DFT results

crystal, space group, system, method, remark, diffusion activation energy at constant vacancy concentration [eV]
trigonal Ni₂Al₃, #164, "Y diffusing by the vacancy mechanism, substituting for Ni, as a complex with a vacant Ni site", optB86b-vdW on r²SCAN geometries, the same calculation in r2SCAN missed its lab check, 1.65